First-principles data

* wurtzite Ga0.75Sc0.25N with Gd on 16.7% of the cation sites, stress-free, one quasi-random Ga28Sc12Gd8N48 cell, single domain: r2SCAN+rVV10 (remark: not checked against measurements) C11 239 GPa, C12 135 GPa, C13 120 GPa, C33 196 GPa, C44 68 GPa